crystal	space group	system	theory	remark	result	lab value
slab model of the monoclinic HfO2 (001) surface (P21/c, free-standing, 6 cation layers)	-	bare	PBEsol on r2SCAN+rVV10 geometries	not checked against measurements	surface energy (mean of both faces) 1.70 J/m2; energy relative to the bulk monoclinic (P21/c) phase 466.0 meV per cation; magnitude of the difference between its faces' vacuum levels 0.00 eV	-
Al	Fm-3m	(335) surface, unreconstructed, vicinal to (111)	r2SCAN+rVV10 on rescaled PBEsol geometries	not checked against measurements	surface energy 1.23 J/m2	Al (fcc, Fm-3m): mean surface energy 1.1 J/m²
a free-standing (001) film of 6 cation layers cut from monoclinic (P21/c) Hf0.5Zr0.5O2	-	Hf and Zr in alternate planes, with 1 H2O taken up on each face per 27 Å² cell	r2SCAN+rVV10	this method missed its lab check	surface energy (mean of both faces, relative to the crystal and free H2O at 0 K) 0.58 J/m2; energy change from the bare film (per H2O taken up, negative if favorable) -2.227 eV	-
a free-standing (100) film of 12 cation layers cut from polar orthorhombic (Pca21) ZrO2	-	polar axis c, bare	r2SCAN+rVV10	not checked against measurements	surface energy (mean of both faces) 1.77 J/m2; energy relative to the bulk monoclinic (P21/c) phase 272.3 meV per cation; energy of the crystal that it was cut from relative to the bulk monoclinic (P21/c) phase 34.8 meV per cation; magnitude of the difference between its faces' vacuum levels 0.00 eV	-
theta-Al2O3 (001) slab model (space group C2/m, 3 cation layers, no substrate)	-	indexed on a 11.8 × 2.9 × 5.6 Å cell, bare	one-shot HSE06 on r2SCAN+rVV10 orbitals and geometries	not checked against measurements	surface energy (mean of both faces) 1.92 J/m2; energy relative to the bulk α (corundum, R-3c) phase 726.8 meV per cation; energy of the crystal that it was cut from relative to the bulk α (corundum, R-3c) phase 45.1 meV per cation	-
a free-standing (100) film of 5 cation layers cut from rock salt (Fm-3m) AlN	-	bare	PBEsol on r2SCAN+rVV10 geometries	not checked against measurements	surface energy (mean of both faces) 1.51 J/m2; energy relative to the bulk wurtzite (P63mc) phase 513.8 meV per cation; energy of the crystal that it was cut from relative to the bulk wurtzite (P63mc) phase 207.2 meV per cation; magnitude of the difference between its faces' vacuum levels 0.00 eV	-
freestanding (100) film of orthorhombic TiO2 (brookite, space group Pbca) with a thickness of 6 cation layers	-	indexed on a 9.2 × 5.4 × 5.1 Å cell, with 1 × (3 O replaced by 2 N) on each face per 28 Å² cell	LDA on r2SCAN+rVV10 geometries	not checked against measurements	surface energy (mean of both faces, relative to the crystal and free NH3 and H2O at 0 K) 3.88 J/m2; energy change from the bare film (per 3 O replaced by 2 N, taking up NH3 and giving off H2O, negative if favorable) 4.655 eV; magnitude of the difference between its faces' vacuum levels 0.00 eV	-